First-principles data

We ran r2SCAN+rVV10 on As2Se3 (P-3m1) and found that its me* (∥ ab) is 0.12 mₑ and its electron effective mass along c is 0.47 mₑ. In experiments on As2Se3 (phase not stated), the electron mass is 0.36 m_e.
We ran r2SCAN+U+rVV10 on CoMn2O6 (Cmce) and found that its electron effective mass along a is 1.3 mₑ, its electron effective mass along c is 1.5 mₑ and its electron effective mass along b is 1.6 mₑ.